- the reaction BH3* → BH2* + H* on Rh(111) precovered with 11.9 F per nm², 1.01 nm² cell: r²SCAN+rVV10//rev-vdW-DF2 (remark: the same calculation in rev-vdW-DF2 missed its lab check on clean surfaces' barriers; any barrier to entering the layer is left out; the slab's lower magnetic state isn't used) apparent activation energy relative to the gas-phase reactant -1.02 eV
- step Ru(acac)2(CO)2* → Ru(acac)(CO)2* + acac* on an Ru(0001) slab carrying 4.4 preadsorbed C2H5 per nm², 1.59 nm² cell, acac: acetylacetonate: optB88-vdW//rev-vdW-DF2 (remark: the same calculation in rev-vdW-DF2 missed its lab check on clean surfaces' barriers; the layer rearranges into a higher form than its reference, and a lower one may exist; the search may have missed a lower arrangement of the layer; a lower path may have been missed; any barrier to entering the layer is left out) apparent activation energy relative to the gas-phase reactant -0.36 eV
- the reaction MoO2I2* → MoOI2* + O* on Mo(321) precovered with 10.8 O per nm², 1.11 nm² cell: rev-vdW-DF2 (remark: this method missed its lab check on clean surfaces' barriers; the barrier may be far too high, as the path may not begin at the reactant's lowest pose; the saddle has no imaginary mode on a rigid slab; the layer rearranges into a higher form than its reference, and a lower one may exist) apparent activation energy relative to the gas-phase reactant -2.43 eV, transition-state energy relative to that on the clean surface, both referenced to the gas phase 4.44 eV
- Ir(hfac)(CO)2* → Ir(hfac)(CO)* + CO* on Ir(111) + 7.4 Si/nm², 1.61 nm² cell, hfac: hexafluoroacetylacetonate: rev-vdW-DF2 (remark: this method missed its lab check on clean surfaces' barriers; the barrier may be too high, as the path starts above the reactants' lowest state) apparent activation energy relative to the gas-phase reactant -1.62 eV